According to PBE, BiAlSe3 in R3c, rhombohedral (remark: doubtful: it includes the strain energy of another functional's geometry) has a formation energy of -0.5 eV per atom.
At the CHGNet 0.3.0 (machine-learned potential) level, TiSiO4 in F-43m (at 3 GPa) shows a volume of 20 Å³ per atom.
According to revPBE, AuInSn3 in Cc (+1% biaxial strain in the (100) plane, other dimensions held) has a density of states within about 0.2 eV of the Fermi level of 0.439 states/eV per atom and a mean in-plane stress, positive in tension of 0.964 GPa.
At the r2SCAN level, La3ScO6 in Pm, monoclinic (lattice parameters set to La3YO6 values) shows a calculated band gap of 4.0 eV.